Simulation summary

We ran r²SCAN+rVV10 on the reaction MoO2Cl2 → MoO2Cl* + Cl* (opening one of the surface's Si-Ge bonds) on Si0.5Ge0.5(100)-(2×1), with one H on each dimer atom (1.22 nm² cell) (remark: one random arrangement of the alloy) and found that its d(Mo–Ge) of the new bond in the product is 2.57 angstrom and its d(Cl–Si) of the new bond in the product is 2.07 angstrom.